Computed values

formula	case	functional	remark	result
unsupported (100) nanosheet comprising 8 cationic layers of t-ZrO₂ (P42/nmc)	planes indexed using lattice constants 3.6, 3.6, 5.2 Å, after adsorption of 1 NH₃ on each face of the 37 Å² cell	one-shot HSE06 on r2SCAN+rVV10 orbitals and geometries	not checked against measurements; it may have no barrier to the lower form; rough, as the bare film leaves this phase; only metastable	ΔE per adsorbed NH₃ with respect to the clean film (negative when adsorption is favored) -0.474 eV
a shorted capacitor of polar (Pca21) Hf0.5Zr0.5O2 (111) between Si-ended CoSi2(111) electrodes	6 cation planes thick, ordered alloy, fluorite-type CoSi2 strained to fit the film, abrupt single-domain model, polarization counted from cubic fluorite, at the interface that the polarization points toward	r2SCAN+rVV10	not checked against measurements	vertical distance between the outermost film cations and the electrode's surface plane 2.52 Å; intralayer buckling of the electrode's 1st layer 0.23 Å; σ_Bader (electrode half next to the interface) 0.52 e/nm²; ⟨q_Bader⟩ of the film's outermost O atoms -1.41 e; largest outward offset of the film's O from its terminal cation layer 0.88 Å